First-principles data

MGGAC run on zirconium germanate (No. 141) finished: effective mass of electrons = 0.74 m₀
HSE12s run on BaIrSiO6 (No. 149) (remark: without LO-TO splitting) finished: top zone-centre optical mode = 808 1/cm
DFT-r2SCAN run on In6GaSb7 (No. 160) finished: atomic volume = 34 Å³ per atom
DFT-HSE06 run on LaYCo (No. 71) (remark: without LO-TO splitting) finished: top zone-centre optical mode = 181 1/cm
DFT-HSE06 run on AgBiO2 (No. 12) finished: theoretical E_g^dir = 3.257 eV
r²SCAN+D3(BJ) run on Te2As2S (No. 166), at p = 4 GPa finished: lowest zone-center optical phonon frequency (negative if imaginary) = 55.91 1/cm, average lattice thermal conductivity at 300 K = 2.572 W/m-K, κ_lat ⊥ c at 300 K = 3.172 W/m-K, c-axis κ_lat at 300 K = 1.373 W/m-K, mean phonon thermal conductivity κ_ph at 300 K, excluding phonon-isotope scattering = 2.582 W/m-K
DFT-HSE06 run on KTe (Pbam), on the lattice of RbTe finished: theoretical VBM–CBM gap = 1.5 eV
mBEEF run on Ta4Nb3 (No. 166) finished: atomic volume = 17 Å³ per atom
BEEF-vdW run on AlB2-type HfB2 (P6/mmm) finished: electronic density of states near the Fermi level (within about 0.4 eV) = 0.098 states/eV per atom
DFT-r2SCAN run on CaPdO3 (No. 182) (remark: without LO-TO splitting) finished: top zone-centre optical mode = 617 1/cm
DFT-r2SCAN run on Na2PbI4 (No. 65), -1.2% isotropic strain within the (001) plane finished: strain energy = 0.834 meV/atom, direction-averaged in-plane stress σ_ip (positive for tension) = -0.290 GPa
DFT (LDA) run on YAlGe (No. 187) finished: formation energy from the elements = -0.7 eV/atom